{"formula": "gas-phase ligand-exchange reaction RhH₂F₄ + SiH₄ → RhH₃F₃ + SiH₃F", "xc": "PW6B95-D3(BJ)//ωB97X-D3(BJ)", "remark": "not checked against measurements; a species has a lower, rearranged form; a species is a high-lying quartet, not what would really form", "reaction enthalpy ΔHr (298 K) [kJ mol⁻¹]": -250.1}
{"formula": "GaSb", "case": "erbium replacing gallium (Er(Ga)), charge-neutral defect, Er relaxed from the lattice site to an interstitial-like position next to a vacancy", "xc": "PBEsol", "remark": "from a small supercell, whose images affect the defect strongly", "Er–Ga distance for the 3 nearest Ga atoms among the neighbors of Er and of its initial site [Å]": 2.93, "Er–Sb distance for the 3 nearest Sb atoms among the neighbors of Er and of its initial site [Å]": 2.94, "d(Er–Sb) for the 4th–6th nearest Sb atoms among those neighbouring Er or its original site [Å]": 3.18, "interatomic distance between Er and the 7th nearest of the antimony atoms neighboring it or its starting position [Å]": 4.63}
{"formula": "amorphous oxide with a metal composition of In:Ga:Zn = 2:1:3", "case": "O atom (bonded to 1 In and 2 Zn; 3.32 Å from the defect) at an O vacancy (charge 0; the missing O was bonded to 1 Ga and 2 Zn; nearest metals Ga at 1.4 Å, Zn at 1.5 Å, Zn at 2.1 Å, Zn at 3.1 Å and In at 3.5 Å)", "xc": "HSE06 on r2SCAN geometries", "remark": "such values missed their lab check; a learned potential made the glass", "C_Q (e²qQ/h) of ¹⁷O [MHz]": 6.30}
{"formula": "reaction CoO(EtCp)* → Co(EtCp)* + O* on Co(0001)", "xc": "optB88-vdW//rev-vdW-DF2", "remark": "the same calculation in rev-vdW-DF2 missed its lab check", "reaction barrier measured from the adsorbed reactant [eV]": 0.46}
{"formula": "diamond-cubic Ge", "sg": "Fd-3m", "case": "Cd on Ge's site, at the measured lattice, charge 0, spin 1, about C3v symmetry, nucleus: Ge with 3 Ge at 2.41 to 2.44 Å and 1 Cd at 2.57 Å, with the most spin, mean of 3 alike", "xc": "HSE06", "remark": "probably depends on the cell's size; sensitive to the k-mesh", "N↑ − N↓ in the atom's Voronoi cell [electrons]": 0.184, "PAW-sphere s spin population of the atom [electrons]": 0.008, "local p-channel spin population (PAW-sphere projection) [electrons]": 0.103, "atomic d spin population ρd (PAW sphere) [electrons]": 0.003}
{"formula": "initially bare ZrN(100), after adsorbing 2.4 Br per nm²", "case": "0.84 nm² cell", "xc": "rev-vdW-DF2//r2SCAN+rVV10", "φ [eV]": 4.86, "modification-induced work function change, ΔΦ [eV]": 2.14}
{"formula": "unsupported 8-cation-layer (101) slab cleaved from ferroelectric o-Hf₀.₅Zr₀.₅O₂ (Pca21)", "case": "P ∥ c, alternating Hf/Zr planes, 1 O_ads (peroxo) per face per 37 Å²", "xc": "PBEsol on r2SCAN+rVV10 geometries", "remark": "not checked against measurements; includes the effect of the field from its faces' net charge; the bare film is only metastable; it may have no barrier to the lower form; only metastable", "ΔE_rxn for bare film + O₂ → surface peroxide, per O added (negative if exothermic) [eV]": -0.464}
{"formula": "the aqueous cleavage of the Zr-O bond of Zr(OSiH3)2(OH)-OSiH3 (a cluster model of a silicate of Zr) by HF", "case": "3 further explicit waters, etchant at 1 mol/L, a path on which the metal first binds the new group", "xc": "ωB97M-V/SMD//B3LYP-D4", "remark": "this method missed its lab check; includes the metal's uptake of water; the metal may hold too few waters; forms with a further bridge, which can be much lower, were left out", "electronic energy of the post-reaction complex with respect to the separated reactants [kJ mol⁻¹]": -117.4}
{"formula": "rearranged form of fluorinated wurtzite ZnO(10-10), with F", "case": "recoil ejection of O from the surface, 7.915 eV O recoil perpendicular to and away from the surface, site 1.75 Å below the outermost atom, 4 O–Zn surface bonds, cell area 1.34 nm², 0 K, one run", "xc": "r2SCAN molecular dynamics", "E_kin,⊥ of the O atom at 73.95 fs [eV]": 0.49, "E_kin,⊥ of the O atom at 94.95 fs [eV]": 0.40}
{"formula": "interstitial O atom in the vicinity of the SiO₂/Si₃N₄ interface", "case": "5.8 Å past interface 1 into the amorphous SiO₂, for q = 0 bound to 1 O + 1 Si, for q = -2 bound to 2 Si", "xc": "HSE06", "remark": "one site in one model; its depth differs with its charge; this method missed its lab check", "Fermi contact coupling of 17O at the atom carrying the most spin, charge state -1 [MHz]": -42.0}
{"formula": "first intermediate in the aqueous cleavage of the Si-Si bond of SiH(OH)-SiH2 in the ring SiH(OH)(SiH2)5 (a cluster model of amorphous silicon) by HF", "case": "3 further explicit waters, etchant at 1 mol/L, associative path; at this point: adduct", "xc": "ωB97M-V/SMD//B3LYP-D4", "WBI(Si–Si_leaving)": 0.92, "q_IAO(central Si) [e]": 0.93, "partial charge on the leaving silicon from intrinsic atomic orbital analysis [e]": 0.13, "Wiberg bond order (WBO) of the new silicon–fluorine bond": 0.36}
{"formula": "dissociation of adsorbed Si₂H₆ into adsorbed SiH₃SiH₂ and H on Co/Si-terminated CoSi(100) with 8.5 preadsorbed Cl atoms per nm²", "case": "lateral cell area: 1.17 nm²", "xc": "rev-vdW-DF2", "remark": "the layer rearranges into a higher form than its reference, and a lower one may exist", "length of the breaking Si-H bond in the transition state [Å]": 2.09, "magnitude of the TS imaginary frequency with the slab atoms held fixed [1/cm]": 508, "net adsorbate charge at the transition state from Bader analysis [e]": 0.08, "change in forward activation energy on including zero-point energy [eV]": -0.05}